Q: What does PBEsol+SOC give for La2Au4AgSn3 (P-4m2)?
A: The density of electronic states g(E) within roughly 0.2 eV on either side of the Fermi level is 0.513 states/eV per atom.